First-principles data

At the r2SCAN-L level, HfVWSi₆ (Fmm2, orthorhombic) (remark: doubtful: it includes the strain energy of another functional's geometry) shows an E_form of -0.18 eV/atom. According to r²SCAN, Sr2PbO4 (Cmce) (remark: doubtful) has an orientationally averaged effective hole mass (harmonic average) of 0.741 m_e. According to r²SCAN, BaTa2O6 (P-31m) (remark: without LO-TO splitting) has a top zone-centre optical mode of 774 cm⁻¹. At the TASK level, Co5IrNi3 (P31m) shows a magnetic moment per atom of 1.38 μB per atom. According to r²SCAN, AuB (P-3m1, trigonal) has a volume of 13.0 Å3/atom. At the MS-B86bl level, TiPd₇ (Fm-3m, cubic) shows a DOS within ~0.2 eV of EF of 1.102 states/eV per atom. Experiment gives Ga2O3 (monoclinic, C2/m) a formation enthalpy of -1089.1 kJ/mol, or -2.2576 eV/atom (298 K). According to GGA-PBEsol, Ga₂O₃ (P6₃/mmc, hexagonal) has an E_form of -1.86 eV/atom. At the r2SCAN+D3(BJ)-ATM level, SrCaCdTeO₆ (Cm, monoclinic) (same cell size and shape as SrCaMgTeO₆) shows an orientationally averaged electronic relative permittivity εr,∞ of 3.764 and a mean long-wavelength refractive index of 1.940. According to HSE, ScY₃Ga₂N₆ (P3m1, trigonal) has a volume of 15.2 Å3/atom. According to GGA-PBEsol, RbK₃Cu₄O₄ (Imm2, orthorhombic) (remark: doubtful) has an orientationally averaged effective hole mass (harmonic average) of 0.740 m_e. According to GGA-PBEsol, Cd₂Zn₂S₃Se (R3m, rhombohedral) has a C13 of 44.28 GPa, a C33 of 116.2 GPa, a C44 of 19.28 GPa, a Hill-averaged Poisson ratio of 0.344, a polycrystalline P-wave velocity of 4.433 km s⁻¹ and a polycrystalline transverse sound velocity of 2.162 km s⁻¹. At the PBEsol+DMFT level, TaTiC (Pmmn) shows a largest persistent d-electron local moment in the paramagnet of 0.070 μB, a largest instantaneous d-shell moment m_inst of 1.532 μB and a quasi-particle mass in units of the bare band mass of 1.036. According to HISS, LaHfIr₂ (P4/mmm, tetragonal) has a bulk modulus B of 160 GPa. According to HSE, In3Ga (Pm-3m) (on the lattice of Mg3Ga) has a DOS within ~0.2 eV of EF of 0.348 states/eV per atom and a mean magnitude of the group velocity on the Fermi surface of 15.39 10⁵ m/s. At the MACE-MPA-0 (machine-learned potential) level, TaNbMn (Ima2, orthorhombic) shows an E_form of -0.05 eV/atom. At the SCAN+rVV10 level, Y2AsO2 (I4/mmm) shows a computed energy gap of 0.00 eV. At the GGA-PBEsol level, CsCl-type RuAl (+3% shear deformation between [001] and [110]) shows a DOS within ~0.2 eV of EF of 0.779 states/eV per atom, a mean magnitude of the group velocity on the Fermi surface of 5.638 10⁵ m/s, an E(ε) − E(0) of 5.081 meV per atom and a shear stress of 4.136 GPa. According to r²SCAN, NaLi2Ac3Sb3H3 (R3) has an orientationally averaged effective hole mass (harmonic average) of 0.944 m_e, an isotropic shear modulus μ (Hill approximation) of 36.07 GPa, a Hill-averaged Young's modulus of 88.28 GPa, an ω_max(Γ) of the simulation cell of 812.6 cm⁻¹, a ΔE_mix vs. P3m1 LiAcSbH and P3m1 NaAcSbH of 2.421 meV per atom and a Hill-averaged Poisson ratio of 0.224. At the HSE level, Sn₂Ge₉Si (P3m1, trigonal) shows an E_form of 0.06 eV/atom. At the r²SCAN level, Ba₃Sr₃As₂PBr₃ (Cm, monoclinic) (+1.2% isotropic strain within the (010) plane) shows a d_max from Ba to its first coordination shell of 3.588 angstrom and a (010) out-of-plane strain of -0.731 %. According to r²SCAN, Nb₃Mo₃AgAl (R3, rhombohedral) (remark: doubtful) has a phonon-limited basal-plane resistivity at 300 K of 174.9 μΩ cm, a phonon-limited resistivity along the c axis at 300 K of 141.5 μΩ cm, an electron-phonon coupling parameter of 1.250 and a conduction-electron mean free path at 300 K of 1.002 nm. At the optB86b-vdW level, In4GaSb3As2 (R3m) shows a DOS within ~0.2 eV of EF of 0.043 states/eV per atom. At the r²SCAN level, In4NP2As (P-4m2) shows a volume of 23.4 Å3/atom. At the MACE-MPA-0 (machine-learned potential) level, CoGe₄ (Ccce, orthorhombic) (remark: doubtful) shows a volume of 16.9 Å3/atom.